Computed values

amorphous InGaZnO4, O atom (bonded to 2 Ga and 1 Zn; 3.28 Å from the defect) at interstitial H (charge -1; as H on metal; nearest metals Zn at 1.6 Å, In at 1.9 Å, Zn at 2.5 Å, Ga at 3.5 Å and Ga at 3.5 Å)
functional: DFT-r2SCAN
remark: not checked against measurements; a learned potential made the glass; usually not the lowest form at this charge; without the cell's charged background, about 0.2 eV higher per unit of positive charge; with the core hole its sign may differ
initial-state O 1s binding-energy shift (relative to its element's mean in the defect-free film): -0.62 eV
initial-state O 1s binding-energy shift (relative to the same atom without the defect): -0.40 eV

amorphous In₂O₃, O atom (bonded to 4 In; to 3 In without the defect; 3.92 Å from the defect) at interstitial H (charge -1; as a hydroxyl; nearest metals In at 2.5 Å, In at 2.6 Å, In at 2.6 Å, In at 2.7 Å and In at 3.0 Å)
functional: DFT-r2SCAN
remark: not checked against measurements; a learned potential made the glass; it may ionize in a larger cell; metals trap two of the electrons, and in HSE06 such forms are almost never as stable as charge +1; includes a lasting rearrangement of the glass; without the cell's charged background, about 0.2 eV higher per unit of positive charge; with the core hole its sign may differ
initial-state O 1s binding-energy shift (relative to its element's mean in the defect-free film): 0.60 eV
initial-state O 1s binding-energy shift (relative to the same atom without the defect): 0.11 eV